Computed values

[HSE12] In2GaAl2Sb5 [R3m], at 0.5 GPa: volume per atom = 31.0 Å³ per atom
[vdW-DF3-opt1] GeAs2S2Te2 [R3m, no. 160]: E_form = -0.11 eV per atom